Immm V3B4(001) on P-6m2 NbN(10-12), fit 2 by r2SCAN+rVV10 → work of separation 5.26 J/m², shortest distance across 2.32 Å, contact potential 0.172 eV
amorphous ZrO₂ with an Os₃Ti overlayer by r2SCAN meta-GGA (remark: a learned potential made the glass; this method failed a lab check: effective work function on HfO₂) → effective work function 4.25 eV
rhombohedral Fe₂O₃ (0001)/trigonal Mg₄Ta₂O₉ (0001) heterojunction by r2SCAN+rVV10 with HSE06 band edges → valence offset (film less substrate) 1.40 eV, conduction offset (film less substrate) -1.05 eV
cubic ZrN (100) deposited on cubic NiAl (110) by r2SCAN+rVV10 → work of separation 2.16 J/m², shortest distance across 1.99 Å, contact potential -2.77 eV
junction between Zn₀.₉₃₇₅Mg₀.₀₆₂₅Se and In₀.₄₃₇₅Al₀.₃₇₅Ga₀.₁₈₇₅P (substrate: GaAs(110)) by HSE06 with spin–orbit coupling → hole barrier from the first layer into the second -0.344 eV, theoretical first layer's gap 2.37 eV, theoretical second layer's gap 2.18 eV
Cu (001) on a MgO (110) substrate by r2SCAN+rVV10 with HSE06 band edges → electron barrier 3.08 eV
Ti8Ga4N (space group P4/mmm), (112) surface by r2SCAN meta-GGA → work function 3.81 eV
cubic PdCu₃ (111) deposited on antifluorite Na₂Te (111) by r2SCAN+rVV10 → shortest distance across 2.78 Å, interface dipole 2.46 eV
zircon-type ZrSiO₄ (100)/TiO₂ (110) [P4₂/mnm] heterojunction by r2SCAN+rVV10 with HSE06 band edges → valence offset (film less substrate) -1.59 eV, conduction offset (film less substrate) 1.52 eV
cubic NaCl (100)/cubic LiI (100) heterojunction by r2SCAN+rVV10 with HSE06 band edges → valence offset (film less substrate) -1.76 eV, conduction offset (film less substrate) -0.0382 eV
BeGa2SnP4 (space group P-42m) by r2SCAN meta-GGA → theoretical least direct gap 1.14 eV
P2/c LuTaO4(010) on I4/mcm SrS2(112) by r2SCAN+rVV10 with HSE06 band edges → valence offset (film less substrate) -3.73 eV, conduction offset (film less substrate) -0.400 eV
rhombohedral HgIn (112̄0) deposited on cubic BP (110), fit 2 by r2SCAN+rVV10 → shortest distance across 2.29 Å, interface dipole -1.49 eV
hexagonal Hf₃Al₃C₅ (0001)/cubic AlAs (110) contact by r2SCAN+rVV10 with HSE06 band edges (remark: this method failed a lab check: a barrier's change between two metals on one substrate) → electron barrier 1.12 eV, hole barrier 0.859 eV
α-Ta (100) deposited on monoclinic Pd₅B₂ (111̄), fit 3 by r2SCAN+rVV10 → work of separation 4.45 J/m², shortest distance across 2.34 Å, contact potential -0.911 eV
GaN/amorphous La₀.₈P₀.₂O₁.₇ interface by r2SCAN with hybrid band edges (remark: a learned potential made the glass) → hole barrier 0.418 eV
BeW₂ (space group I4/mcm) by r2SCAN meta-GGA → density 16.00 g/cm³, energy above competing phases 56 meV/atom, cohesive energy 6.68 eV/atom, states at Fermi level 0.31 per eV per atom
cubic CdF₂ (110)/cubic MgSe₂ (110) heterojunction by r2SCAN+rVV10 with HSE06 band edges → valence offset (film less substrate) -4.91 eV, conduction offset (film less substrate) -2.35 eV
P63/mmc NbSe2(0001) on I4/mmm SnF4(001) by r2SCAN+rVV10 → shortest distance across 3.08 Å, interface dipole -1.32 eV
body-centered tetragonal In (001) deposited on rhombohedral CsICl₂ (123̄2) by r2SCAN+rVV10 (remark: this method failed a lab check: work of separation) → work of separation 0.763 J/m²
junction between Zn₀.₄₃₇₅Cd₀.₅₆₂₅S₀.₀₆₂₅Se₀.₉₃₇₅ and Cd₀.₈₁₂₅Mg₀.₁₈₇₅S (substrate: InP(001)) by HSE06 with spin–orbit coupling → electron barrier from the first layer into the second 0.0250 eV, hole barrier from the first layer into the second 0.695 eV, theoretical first layer's gap 1.71 eV, theoretical second layer's gap 2.43 eV
Ni (001) on an Y₂SiO₅ (001) substrate by r2SCAN+rVV10 (remark: this method failed a lab check: a work of adhesion's change between two substrates) → work of separation 1.37 J/m², work of adhesion (at most twice the metal's surface energy) 1.37 J/m², contact angle 122 degrees
cubic Si (100)/cubic SrTiO₃ (100) heterojunction by r2SCAN+rVV10 with HSE06 band edges → valence offset (film less substrate) 2.42 eV, conduction offset (film less substrate) 0.204 eV; vs expt.: the interface of Si with SrTiO3: valence band offset = 2.12 eV (in size, (001) face, face is that of the Si substrate), conduction band offset = 0 eV (in size, photoemission)
cubic GaSb (110) deposited on orthorhombic SrGd₂O₄ (001) by r2SCAN+rVV10 → work of separation 0.710 J/m², shortest distance across 1.91 Å, interface dipole 1.26 eV